Calculated properties

Calculations on Y<sub>6</sub>NSe<sub>3</sub>S<sub>2</sub> (#12) with DFT-r2SCAN yield a worst-axis ρ<sub>0λ</sub> of 46.1 ×10⁻¹⁶ Ω m².
With DFT-r2SCAN, we obtain for CaGa (#62) an ε′(633 nm) of -3.9 and a dielectric loss factor ε″ at 633 nm wavelength of 14.
With r2SCAN+rVV10 shifted to the HSE06 gap, we obtain for Sb<sub>3</sub>AsS<sub>6</sub> (#26) a long-wavelength refractive index of 3.41, an optical dielectric constant of 11.6, a 589 nm refractive index of 4.01, an optical birefringence (λ → ∞) of 0.666, an optical birefringence at 589 nm of 1.237 and an E<sub>onset</sub> (direct absorption, α = 1/μm) of 1.64 eV.
Calculations on Y<sub>2</sub>Rh<sub>4</sub>In<sub>3</sub> (#64) with DFT-r2SCAN yield a number of 4d electrons per yttrium atom in filled states of 1.9, a normalized first moment of the occupied Y 4d projected density of states about E<sub>F</sub> of -2.51 eV, a number of 4d electrons per rhodium atom in filled states of 8.5, a normalized first moment of the occupied Rh 4d projected density of states about E<sub>F</sub> of -2.24 eV, a number of 5s electrons per indium atom in filled states of 1.1 and a normalized first moment of the occupied In 5s projected density of states about E<sub>F</sub> of -6.32 eV.
With DFT-r2SCAN, we obtain for Eu<sub>2</sub>Os<sub>3</sub>B<sub>5</sub> (#5) a ħω_p of 1.48 eV, a r.m.s. Fermi speed of 1.43 ×10⁵ m/s, an electrical resistivity times electron MFP of 35.6 ×10⁻¹⁶ Ω m², a ħω_p,min of 1.10 eV, a maximum plasma energy ħω_p of 1.69 eV and a product of bulk resistivity and mean free path (ρ<sub>0λ</sub>) along the optimal axis of 29.0 ×10⁻¹⁶ Ω m².
Calculations on NaLaTe<sub>2</sub>O<sub>8</sub> (#82) with DFT-r2SCAN yield a calculated lowest direct bandgap including spin-orbit interaction of 3.14 eV.
With DFT-r2SCAN, we obtain for Ba2InSn7 (P-4m2) an elastic stiffness constant C<sub>11</sub> of 62.9 GPa, an elastic stiffness constant C<sub>12</sub> of 41.0 GPa, an elastic stiffness constant C<sub>13</sub> of 25.6 GPa, an elastic stiffness constant C<sub>33</sub> of 57.4 GPa, an elastic stiffness constant C<sub>44</sub> of 10.6 GPa and an elastic stiffness constant C<sub>66</sub> of 2.3 GPa.
Calculations on CaYNi<sub>2</sub>As<sub>2</sub> (#164) with DFT-r2SCAN yield a nickel electric field gradient (V<sub>zz</sub>) of 2.42 ×10²¹ V/m², a nickel electric field gradient (EFG) asymmetry parameter of 0.00, a modulus of the nickel nuclear quadrupole coupling e²Qq/h of 9.49 MHz, a highest nuclear quadrupole resonance frequency of nickel of 4.75 MHz, an arsenic electric field gradient (V<sub>zz</sub>) of -1.26 ×10²¹ V/m² and an arsenic electric field gradient (EFG) asymmetry parameter of 0.00.